Calculated properties

PET-MAD-S 1.6 (machine-learned potential) run on Mg2CdZn3O6 (Cm), Y substituting for Mg (site 2 of 2), 1 in 6 finished: substitution energy = -1.3 eV
vdW-DF-cx run on Ba2TiSnO6 (P4mm, #99), substitutional bismuth impurity at the tin site, 1-in-4 replacement (remark: doubtful: it includes the strain energy of another functional's geometry) finished: substitution energy = 3.0 eV